First-principles data

crystal; space group; system; functional; result
tetragonal Y₂Ti₂O₅S₂; I4/mmm, no. 139; (001) surface plane; r2SCAN meta-GGA; "χ (semilocal DFT) 5.39 eV; ionisation potential from a semi-local functional 6.54 eV"
NiCuSb2; P-3m1; (02-21) surface, no spin; r2SCAN meta-GGA; E_surf 0.8 J/m2
monoclinic Rb₅As₂Br₂; C2/m, no. 12; -; r2SCAN+rVV10; "shear modulus of elasticity 7 GPa; E-modulus 17 GPa"
triclinic AsSeS₅; P1, no. 1; -; r2SCAN+rVV10; "density ρ 2.65 g/cm^3; energy relative to competing phases 78 meV per atom; atomisation energy per atom 3.00 eV per atom"
BiAs; R3m; neutral As vacancy, As-rich; r2SCAN+rVV10; ΔE_f 1.5 eV
cubic ordered Ba₀.₇₅Sr₀.₂₅O; Pm3̄m, no. 221; -; r2SCAN0; heat of formation -2.8 eV per atom
ThPt2Al; P63/mmc; (10-12) surface; r2SCAN meta-GGA; WF 3.9 eV
Bi2ZrO5; Pnma; start: r²SCAN; GW (G0W0 from r2SCAN); calculated band-gap energy 2.6 eV